According to r2SCAN meta-GGA, V3Fe4Cu [Cmmm] has an energy of formation of 0.0 eV/atom.
According to r2SCAN meta-GGA, SbBO$_4$ [I4$_1$/a] has an energy of formation of -1.7 eV/atom.